Calculated properties

Crystal	Space group	System	Functional	Ionization potential (IP) [eV]
NbK3S4	Pnma	(0 0 1)-oriented surface, KS-terminated, with 2 S, Nb and 2 K beneath, from the bulk band edges	r2SCAN+rVV10	6.11
Gd4Zr3O12	P1	(21-3) surface, ending in Gd4Zr3O9 over 3 O, from the bulk band edges	r²SCAN	5.77
Ti4Sr3BaO12	I4mm	(1 1 0)-oriented surface, terminated by a half-occupied layer of O, with BaSrTi2O2 beneath, from the bulk band edges	r²SCAN	6.13
VO12S3	P-1	(0 1 0)-oriented surface, O-terminated, with O and O beneath, from the bulk band edges	r2SCAN+rVV10	8.80
ordered Ba0.8Sr0.2F2	I4/m	(1 2 1)-oriented surface, F-terminated, with 4 F beneath, from the bulk band edges	r²SCAN	7.91
PdGd2BaO5	P4/mbm	(0 0 1)-oriented surface, terminated by a half-occupied layer of O, with BaPd beneath, from the bulk band edges	r²SCAN	5.59
IrInBa4O8	Cmmm	(0 1 0)-oriented surface, O-terminated, with Ba2O beneath, from the bulk band edges	r²SCAN	2.57
tetragonal yttrium pyrogermanate	-	(0 0 1)-oriented surface, terminated by a half-occupied layer of Y2Ge2O2, with O beneath, from the bulk band edges	r²SCAN	6.49
In2SiS3	P-1	(1 0 0)-oriented surface, In-terminated, with S beneath, from the bulk band edges	HSE06	5.04
CoCu2SiO5	C2/m	(0 0 1)-oriented surface, Cu-terminated, with 2 O beneath, from the bulk band edges	r2SCAN+U	5.74
LaAuSe2	Pbcm	(110) surface, ending in Se over La, from the bulk band edges	HSE06	5.23
ZnCu2SiSe3S	Cm	(1 1 -1)-oriented surface, terminated by a half-occupied layer of Zn, with S beneath, from the bulk band edges	r²SCAN	5.15
SnZn2GeAs4	I-4	(0 0 1)-oriented surface, terminated by a half-occupied layer of As, with ZnSn beneath, from the bulk band edges	HSE06	5.22
InAuSe2	I-42m	(0 0 1)-oriented surface, Au-terminated, with 2 Se beneath, from the bulk band edges	HSE06	6.30
BeZn2MgO4	I-42m	(1 0 2)-oriented surface, O-terminated, with MgZn2BeO2 beneath, from the bulk band edges	HSE06	6.94
alpha-mercuric iodide	-	(0 0 1)-oriented surface, I-terminated, with Hg beneath, from the bulk band edges	r2SCAN+rVV10	6.20